DFT results

Task: estimate the r2SCAN+rVV10 result for a-C58H42 (1.526 g/cm3) (remark: a learned potential made the glass).
Answer: p 1.8 GPa

Q: What does DFT (r2SCAN) give for a-(HfO2)0.65(SiO2)0.3(ZrO2)0.05 (remark: a learned potential made the glass)?
A: The total dielectric constant (electronic + ionic) is 13.697.